{"compound": "solution-phase oxidation of the Ge-Ge linkage of GeH(GeH₃)₂-GeH₃ (a molecular cluster representing germanium) by H₂O₂ together with HF in water", "system": "+3 explicit H2O, [preassociated etchant] = 1 M, one-step oxidation", "method": "ωB97M-V/SMD//B3LYP-D4", "remark": "this method missed its lab check; probably too high, as this functional overestimates saddles with a long O-O bond", "electronic energy of the transition state relative to the separated reactants (2 Ge-O bonds form, Ge-Ge breaks, O-O breaks and H transfer) [kJ/mol]": 121.1}